Calculated properties

compound & space group & system & method & remark & result \\
\hline
4H-SiC & P63mc & Ni on Si's site, 4H polytype, hexagonal (h) Si site, charge -1, 3 unpaired electrons, no free-carrier scattering, 1e20 defects/cm³, averaged over directions & r2SCAN + T-matrix and Boltzmann transport & this method missed its lab check on dopants that give free carriers; the defect's scattering is probably a little low; leaves out scattering by the defect's spin or reorientation & lattice thermal conductivity at 300 K with defect scattering from force-constant changes only 316 W/m·K \\
zinc-blende GaAs & F-43m & Sc on Ga's site, neutral & HSE06 (partly with r2SCAN force constants) + T-matrix and Boltzmann transport & the same calculation in r2SCAN missed its lab check; from a small supercell, whose images affect the defect strongly & κ$_{lat}$(300 K) at a defect concentration of 1×10¹⁷ cm⁻³ 46.1 W/m·K; κ$_{L}$ at 300 K with 1 × 10¹⁸ defects/cm³ 45.6 W/m·K; lattice thermal conductivity at 300 K for a defect concentration of 1 × 10¹⁹ cm⁻³ 41.7 W/m·K; lattice thermal conductivity at 300 K for a defect concentration of 1 × 10²⁰ cm⁻³ 27.6 W/m·K; lattice part of the thermal conductivity at 300 K with 1 × 10²¹ defects per cm³ 12.2 W/m·K \\
2H-AlN & - & Mn-on-Al substitution, charge -1, 5 unpaired electrons, no free-carrier scattering, 1e20 defects/cm³ & r2SCAN + T-matrix and Boltzmann transport & this method missed its lab check on dopants that give free carriers; the defect's scattering is probably a little low; leaves out scattering by the defect's spin or reorientation & lattice thermal conductivity perpendicular to the c axis at 300 K 173 W/m·K; lattice thermal conductivity along the c axis at 300 K 166 W/m·K \\
ZnInGaO$_{4}$ & R3m & As-on-Ga substitution, ordered model, neutral, averaged over directions & PBEsol (partly with r2SCAN force constants) + T-matrix and Boltzmann transport & the same calculation in r2SCAN missed its lab check; the real, disordered material conducts heat much less well & κ$_{lat}$(300 K) at a defect concentration of 1×10¹⁷ cm⁻³ 23.2 W/m·K; κ$_{L}$ at 300 K with 1 × 10¹⁸ defects/cm³ 23.1 W/m·K; lattice thermal conductivity at 300 K for a defect concentration of 1 × 10¹⁹ cm⁻³ 21.9 W/m·K; lattice thermal conductivity at 300 K for a defect concentration of 1 × 10²⁰ cm⁻³ 17.3 W/m·K; lattice part of the thermal conductivity at 300 K with 1 × 10²¹ defects per cm³ 9.54 W/m·K \\
alpha-Ga2O3 & R-3c & Ti on Ga's site, charge +1, no free-carrier scattering, 1e20 defects/cm³ & r2SCAN + T-matrix and Boltzmann transport & this method missed its lab check on dopants that give free carriers; the defect's scattering is probably a little low & lattice thermal conductivity perpendicular to the c axis at 300 K 15.5 W/m·K; lattice thermal conductivity along the c axis at 300 K 16.4 W/m·K \\
corundum (Al$_{2}$O$_{3}$) & - & Co-on-Al substitution, charge -1, 3 unpaired electrons, no free-carrier scattering, 1e20 defects/cm³, averaged over directions & r2SCAN + T-matrix and Boltzmann transport & this method missed its lab check on dopants that give free carriers; the defect's scattering is probably a little low; leaves out scattering by the defect's spin or reorientation & lattice thermal conductivity at 300 K with defect scattering from force-constant changes only 36.7 W/m·K \\
B1 MgO & - & C-on-Mg substitution, charge -2, 2 unpaired electrons, C relaxed off the site, like an interstitial beside a vacancy, no free-carrier scattering, 1e20 defects/cm³ & r2SCAN + T-matrix and Boltzmann transport & this method missed its lab check on dopants that give free carriers; the defect's scattering is probably a little low; leaves out scattering by the defect's spin or reorientation & 300 K lattice thermal conductivity with phonon MFPs boundary-limited to 20 nm 14.0 W/m·K; 300 K lattice thermal conductivity with phonon MFPs boundary-limited to 100 nm 19.8 W/m·K; 300 K lattice thermal conductivity with phonon MFPs boundary-limited to 1000 nm 25.2 W/m·K \\
C & Fd-3m & interstitial Si, charge -1, 1 unpaired electron, no free-carrier scattering, 1e20 defects/cm³ & HSE06 (partly with r2SCAN force constants) + T-matrix and Boltzmann transport & the same calculation in r2SCAN missed its lab check on dopants that give free carriers; leaves out scattering by the defect's spin or reorientation; from a small supercell, whose images affect the defect strongly & phonon thermal conductivity at 300 K including only the defect's force-constant perturbation and not its mass 704 W/m·K \\
zinc-blende InP & - & F-on-P substitution, charge +2, F relaxed off the site, no free-carrier scattering, 1e20 defects/cm³ & HSE06 (partly with r2SCAN force constants) + T-matrix and Boltzmann transport & the same calculation in r2SCAN missed its lab check on dopants that give free carriers; the defect's scattering is probably a little low; rough, as a distortion around the defect is nearly unstable & 300 K lattice thermal conductivity with phonon MFPs boundary-limited to 20 nm 3.28 W/m·K; 300 K lattice thermal conductivity with phonon MFPs boundary-limited to 100 nm 5.72 W/m·K; 300 K lattice thermal conductivity with phonon MFPs boundary-limited to 1000 nm 8.60 W/m·K \\